Computed values

formula & case & theory & result \\
\hline
wurtzite AlN with 12.5% Be and 12.5% Hf on the cation sublattice & stress-free, one quasi-random Al36Be6Hf6N48 cell & r²SCAN+rVV10 & average Bader charge per Al atom 2.50 e; average Bader charge per Hf atom 2.33 e; average Bader charge per Be atom 1.73 e; average Bader charge per N atom -2.38 e \\
zinc blende AlN with Nd on 25% of the cation sites & stress-free, one quasi-random Al36Nd12N48 cell & r²SCAN+rVV10 & average Bader charge per Al atom 2.47 e; average Bader charge per Nd atom 1.81 e; average Bader charge per N atom -2.31 e \\
gadolinium-doped zinc blende Al0.75Sc0.25N, 2.08 at.% on the cation sublattice & stress-free, one quasi-random Al35Sc12GdN48 cell & r²SCAN+rVV10 & average Bader charge per Al atom 2.48 e; average Bader charge per Sc atom 1.86 e; average Bader charge per Gd atom 1.81 e; average Bader charge per N atom -2.31 e \\
Al0.75Sc0.25N, layered hexagonal, buckling suppressed by constraint, In dopant on 12.5% of cation sites & stress-free, one quasi-random Al30Sc12In6N48 cell & r²SCAN+rVV10 & average Bader charge per Al atom 2.51 e; average Bader charge per In atom 1.62 e; average Bader charge per Sc atom 1.89 e; average Bader charge per N atom -2.24 e \\
aluminum-doped ZrO2, monoclinic P21/c polymorph, 6.25% cation-site substitution, 1.56% of O sites vacant as compensation & clamped to the polar phase's (001) plane at 0% biaxial strain, in its own lowest orientation, one quasi-random Zr30Al2O63 cell & r²SCAN+rVV10 & average Bader charge per Al atom 2.59 e; average Bader charge per Zr atom 2.68 e; average Bader charge per O atom -1.36 e \\
Al0.75Sc0.25N, layered hexagonal, buckling suppressed by constraint, La dopant on 16.7% of cation sites & clamped to the wurtzite phase's (0001) plane at 0% biaxial strain, one quasi-random Al28Sc12La8N48 cell & r²SCAN+rVV10 & average Bader charge per Al atom 2.48 e; average Bader charge per La atom 1.77 e; average Bader charge per Sc atom 1.85 e; average Bader charge per N atom -2.21 e \\
tetragonal (P42/nmc) ZrO2 co-doped with Al on 3.12% and Sc on 3.12% of the cation sites, with compensating vacancies on 1.56% of the O sites & stress-free, one quasi-random Zr30AlScO63 cell & r²SCAN+rVV10 & average Bader charge per Al atom 2.59 e; average Bader charge per Zr atom 2.69 e; average Bader charge per Sc atom 2.12 e; average Bader charge per O atom -1.36 e \\
monoclinic ZrO2 (P21/c) alloyed with Al and Ta at 6.25% and 6.25% of the metal sites, respectively & clamped to the polar phase's (001) plane at 0% biaxial strain, in its own lowest orientation, one quasi-random Zr28Al2Ta2O64 cell & r²SCAN+rVV10 & average Bader charge per Al atom 2.60 e; average Bader charge per Zr atom 2.68 e; average Bader charge per Ta atom 3.04 e; average Bader charge per O atom -1.35 e \\
zinc blende AlN co-doped with 4.17% Mg and 2.08% V on the cation sites & stress-free, one quasi-random Al45Mg2VN48 cell & r²SCAN+rVV10 & average Bader charge per Al atom 2.49 e; average Bader charge per V atom 2.00 e; average Bader charge per Mg atom 1.69 e; average Bader charge per N atom -2.45 e \\
AlN, layered hexagonal, buckling suppressed by constraint, Lu dopant on 33.3% of cation sites & clamped to the wurtzite phase's (0001) plane at -3% biaxial strain, one quasi-random Al32Lu16N48 cell & r²SCAN+rVV10 & average Bader charge per Al atom 2.49 e; average Bader charge per Lu atom 1.91 e; average Bader charge per N atom -2.30 e \\
wurtzite Al0.67Sc0.33N with 2.08% Zn and 2.08% Si on the cation sublattice & stress-free, one quasi-random Al30Sc16SiZnN48 cell & r²SCAN+rVV10 & average Bader charge per Al atom 2.49 e; average Bader charge per Sc atom 1.88 e; average Bader charge per Zn atom 1.07 e; average Bader charge per Si atom 3.13 e; average Bader charge per N atom -2.27 e \\
wurtzite Al0.67Sc0.33N with 2.08% Ca and 2.08% Ti on the cation sublattice & stress-free, one quasi-random Al30Sc16TiCaN48 cell & r²SCAN+rVV10 & average Bader charge per Al atom 2.49 e; average Bader charge per Sc atom 1.88 e; average Bader charge per Ca atom 1.42 e; average Bader charge per Ti atom 2.04 e; average Bader charge per N atom -2.26 e \\
rock salt Al0.67Sc0.33N with B on 4.17% of the cation sites & stress-free, one quasi-random Al30Sc16B2N48 cell & r²SCAN+rVV10 & average Bader charge per Al atom 2.52 e; average Bader charge per Sc atom 1.89 e; average Bader charge per B atom 2.24 e; average Bader charge per N atom -2.30 e \\
AlN, layered hexagonal, buckling suppressed by constraint, Lu dopant on 33.3% of cation sites & stress-free, one quasi-random Al32Lu16N48 cell & r²SCAN+rVV10 & average Bader charge per Al atom 2.50 e; average Bader charge per Lu atom 1.92 e; average Bader charge per N atom -2.31 e \\
lanthanum-doped zinc blende Al0.83Sc0.17N, 8.33 at.% on the cation sublattice & stress-free, one quasi-random Al36Sc8La4N48 cell & r²SCAN+rVV10 & average Bader charge per Al atom 2.48 e; average Bader charge per Sc atom 1.86 e; average Bader charge per La atom 1.78 e; average Bader charge per N atom -2.32 e \\
layered hexagonal (held flat) Al0.67Sc0.33N with Gd on 16.7% of the cation sites & stress-free, one quasi-random Al24Sc16Gd8N48 cell & r²SCAN+rVV10 & average Bader charge per Al atom 2.49 e; average Bader charge per Sc atom 1.88 e; average Bader charge per Gd atom 1.85 e; average Bader charge per N atom -2.18 e \\